Bi₂In₂Ni₃ (001) [C2/m], 10.4 Å thick film | DFT (PBE) | density of states within about 0.2 eV of the Fermi energy: 0.677 states/eV per atom